Computed values

trisilylamine adsorbed on Mo(110), with half a layer of O in threefold hollows (2×1), intact molecule, surface coverage 0.89 nm^-2; vdW-DF2 (remark: at best metastable, as a reacted form is lower in r2SCAN+rVV10); shortest adsorbate–surface H–Mo distance: 2.14 Å